Simulation summary

monolayer GeSe in the SnS structure (at +2% biaxial strain, uniform polarization reversal at fixed lattice) was studied in PBEsol (remark: not checked against measurements), where its activation barrier for polarization switching equals 36.97 meV per 4-atom cell.